DFT results

Q: What does DFT (r2SCAN) give for K2Ag2In (Immm)?
A: The shear elastic modulus is 10 GPa and the Young modulus is 25 GPa.

Q: What does r2SCAN+rVV10, for one domain at 0 K give for Mg4Se3S (R3m)?
A: The magnitude of the longitudinal piezoelectric coefficient d$_{33}$ along c is 5.6 pC/N.

Task: estimate the r2SCAN+U result for BiNiIO$_6$ (P312, #149).
Answer: net magnetization 0.0 μB/atom

Q: What does DFT (r2SCAN) give for ordered Sr$_{0.75}$Ca$_{0.25}$O (Imm2, #44)?
A: The net magnetization is 0.0 μB/atom.

Q: What does HSE06, on the structure from r2SCAN+U, of the electrons alone, at long wavelengths give for Li$_4$Mn$_3$Fe$_3$Sb$_2$O$_{16}$ (P1, #1)?
A: The Δn is 0.104 and the refractive index n is 2.084.

In experiments on Ni3Sn2S2 (R-3m), the density is 6.97 g/cm³ (rhombohedral, calculated from X-ray cell).
Q: What does DFT (r2SCAN) give for shandite-type Ni$_3$Sn$_2$S$_2$?
A: The volumetric mass density is 6.93 g/cm3, the signed distance to the hull of all other phases (positive above) is 0 meV/atom and the electronic density of states at the Fermi level N(E$_F$) is 0.40 per eV per atom.

Task: estimate the r2SCAN+rVV10 result for Zn$_2$SnO$_4$ (P4$_1$22, #91).
Answer: formation enthalpy -1.8 eV atom⁻¹

Q: What does r2SCAN+rVV10 give for HfPdCuIn (F$\bar{4}$3m, #216)?
A: The shear elastic modulus is 45 GPa and the Young modulus is 124 GPa.

Q: What does DFT (r2SCAN) give for a (10$\bar{1}$1) slab of ordered Mg$_{0.2}$Zn$_{0.8}$S (P3m1, #156) (remark: may be polar)?
A: The surface formation energy is 0.6 J/m2.

Q: What does DFT (r2SCAN) give for Zr$_6$C$_3$O$_2$ (C2/m, #12)?
A: The incompressibility is 192 GPa.

Q: What does DFT (r2SCAN) give for a (1 0 1) slab of V$_4$Si$_2$C (Pbam, #55)?
A: The surface formation energy is 2.8 J/m2.

Task: estimate the DFT (r2SCAN) result for a (2 1 1) slab of SrBi$_3$ (Pm$\bar{3}$m, #221).
Answer: surface formation energy 0.5 J/m2

Task: estimate the linear response in r2SCAN result for LuPt$_5$ (Cmmm, #65).
Answer: e-ph coupling parameter λ from the r²SCAN meta-GGA 0.48

Q: What does HSE06 with independent particles, at 589 nm give for SrGaAsO (P63mc) (wavelength: 589)?
A: The HSE06 refractive index at 589 nm (for photon energies below the direct gap) is 2.91 and the refractive-index anisotropy Δn at 589 nm from the HSE06 electronic structure (when below the direct energy gap) is 0.881.

Q: What does DFT-PBEsol give for ScPt$_2$Si (Pnma, #62)?
A: The logarithmic average phonon frequency ω$_{log}$ is 14.0 meV and the electron–phonon coupling constant times mean square phonon energy is 130 meV².

Task: estimate the PBEsol with the coupling to phonons result for Ti$_4$N$_5$ (I4/m, #87).
Answer: Sommerfeld constant γ 7.00 mJ/(mol K²)

Q: What does DFT (r2SCAN) give for LuSnSbO$_6$ (P312, #149)?
A: The phonon thermal conductivity κ$_{ph}$ in the direction where it is highest, from the Boltzmann equation with r2SCAN at 300 K is 15.34 W/(m·K).

Q: What does hybrid DFT (HSE06) give for Ti2SnO5 (Pmmn)?
A: The formation enthalpy is -2.6 eV atom⁻¹.

Task: estimate the DFT (r2SCAN) result for a (0 0 1) slab of Ba$_3$Lu$_2$O$_5$Te (P4/mmm, #123).
Answer: E$_{vac}$ − E$_{VBM}$ 5.8 eV

Q: What does DFT (r2SCAN) give for RbPd3O6 (C2/m)?
A: The shear elastic modulus is 25 GPa and the Young modulus is 64 GPa.

Q: What does DFT (r2SCAN) give for Sc2TeS2 (Fddd)?
A: The volumetric mass density is 3.83 g/cm3, the signed distance to the hull of all other phases (positive above) is 38 meV/atom and the atomisation energy per atom is 5.15 eV atom⁻¹.

Q: What does DFT (r2SCAN) give for LiCa4In3 (R32)?
A: The net magnetization is 0.0 μB/atom.

Task: estimate the DFT (r2SCAN) result for scheelite-type NaTcO$_4$.
Answer: formation enthalpy -1.8 eV atom⁻¹

Q: What does r2SCAN+D4 give for spinel Tm$_2$CdS$_4$?
A: The cell volume per atom is 24 A^3/atom.